PBE+D3(BJ) gives Cs2ClBr [P4/mmm] (+2.4% biaxial strain in the (001) plane) a volume of 39 Å³ per atom.